First-principles data

r2SCAN+rVV10 gives Si0.5Ge0.5(100)-(2×1) with H-capped dimers (one H per dimer atom) and adsorbed NF3 (molecular adsorption, coverage 0.82 nm⁻²) (remark: one random arrangement of the alloy; at best metastable, as a reacted form is lower in r2SCAN+rVV10) a shortest nonbonded distance from adsorbate F to surface Ge of 3.38 Å and a largest change in F-N bond length on adsorption of 0.011 Å. r2SCAN+rVV10 gives NF3 on a Ge(100)-(2×1) slab whose dimer atoms each carry one H (molecular adsorption, coverage 0.78 nm⁻²) (remark: at best metastable, as a reacted form is lower in r2SCAN+rVV10) a shortest nonbonded distance from adsorbate F to surface Ge of 3.40 Å and a largest change in F-N bond length on adsorption of 0.011 Å.